{"formula": "Hf2GeSiO8", "sg": "I-4m2", "xc": "DFT (PBE)", "ΔEf [eV per atom]": -2.89}
{"formula": "SiC", "sg": "P3m1", "case": "+3% biaxial strain in the (10-10) plane, other dimensions held", "xc": "DFT (PBE)", "hole effective mass mh* harmonically averaged over directions [m_e]": 0.564, "strain energy [meV per atom]": 29.67, "average in-plane stress (tensile positive) [GPa]": 14.87, "measured": "SiC (6H, P63mc): hole mass = 1 m_e (p-type, Hall measurements)"}
{"formula": "MoNbS2Se2", "sg": "P-6m2", "case": "on the lattice of MoReS2Se2", "xc": "PBE+D3(BJ)", "DOS near EF (about ±0.2 eV) [states/eV per atom]": 0.666}
{"formula": "InGa2AlO6", "sg": "R3", "case": "+3.38% shear strain between [0001] and [11-20]", "xc": "MACE-MPA-0 (machine-learned potential)", "strain energy [meV per atom]": 2.703, "σ_shear [GPa]": 2.470}
{"formula": "NaBiHf2O6", "sg": "Fm-3m", "xc": "DFT (r2SCAN)", "ΔEf [eV per atom]": -2.78}
{"formula": "IrCoGeSi", "sg": "P2_1", "case": "+1.5% biaxial strain in the (001) plane", "xc": "DFT (PBE)", "longest center-to-vertex distance in the Si coordination polyhedron [Å]": 3.091, "lattice strain perpendicular to the (001) planes [%]": -1.825}
{"formula": "SbBP2", "sg": "P-4m2", "xc": "DFT (PBE)", "DOS near EF (about ±0.2 eV) [states/eV per atom]": 0.326}
{"formula": "SnVGe2", "sg": "P-4m2", "xc": "DFT (PBEsol)", "net magnetic moment μ [μ_B/atom]": 0.22}
{"formula": "HfTiSi2", "sg": "Pmc2_1", "case": "-3% uniaxial strain along [010], other dimensions held", "xc": "DFT (PBEsol)", "DOS near EF (about ±0.2 eV) [states/eV per atom]": 0.250, "strain energy [meV per atom]": 15.80, "uniaxial stress (tension positive) [GPa]": -10.65}
{"formula": "CdHg5Te6", "sg": "C2", "case": "+2% biaxial strain in the (001) plane", "xc": "HSE06@PBE", "calculated smallest direct gap [eV]": 1.221}
{"formula": "Hf3ZrO8", "sg": "C2/m", "xc": "DFT (LDA)", "mean atomic volume [Å³ per atom]": 12.2}
{"formula": "SnSiGe2", "sg": "P6_3mc", "case": "-0.8% biaxial strain in the (0001) plane", "xc": "DFT (PBEsol)", "mean atomic volume [Å³ per atom]": 24.6}
{"formula": "HfMn6Ga6", "sg": "P6/mmm", "xc": "PET-OMat-S (machine-learned potential)", "ΔEf [eV per atom]": -0.22}
{"formula": "AlB2-type ZrB2", "case": "-2.4% biaxial strain in the (0001) plane", "xc": "DFT (PBE)", "unit cell dimension a [Å]": 3.092, "c-axis lattice parameter [Å]": 3.584, "density [g/cm³]": 6.314, "⟨dNN⟩ [Å]": 2.033, "shortest B–neighbor distance in the first coordination shell [Å]": 1.785, "longest center-to-vertex distance in the B coordination polyhedron [Å]": 1.785, "measured": "unstrained ZrB2 (AlB2 type, P6/mmm): a = 3.17 Å; unstrained ZrB2 (P6/mmm): density = 6.085 g/cm³ (theoretical density)"}
{"formula": "wurtzite SiGe", "xc": "DFT (PBEsol)", "Voigt–Reuss–Hill shear modulus [GPa]": 56.92, "VRH-averaged elastic modulus E [GPa]": 138.4, "relative total energy (P3m1 phase taken as zero) [meV per atom]": 6.82}
{"formula": "Y2ScAlO6", "sg": "P4/mmm", "xc": "DFT (PBE)", "effective mass of electrons [m_e]": 0.51}